Computed values

Mg,O-codoped wurtzite Al0.67Sc0.33N with 8.33% of the cation sites occupied by Mg and 8.33% of the anion sites by O, single-domain, fully relaxed Al28Sc16Mg4N44O4 supercell, one special quasi-random structure by LDA (remark: not checked against measurements) -> piezoelectric tensor component e33 3.27 C/m², piezoelectric tensor component e31 -0.91 C/m², piezoelectric tensor component e15 -0.24 C/m², piezoelectric stress constant e31,f of a clamped thin film -3.76 C/m²